We ran TPSS on tetragonal F1 Te1 Y1 (P4/nmm, #129) and found that its computed band gap is 0.29 eV.
When rhombohedral Cd2 Hg1 S4 Zn1 (R3m, #160) (ε_[1-100] = +2%, uniaxial) is calculated with HSE06 hybrid DFT, the computed band gap is 1.52 eV.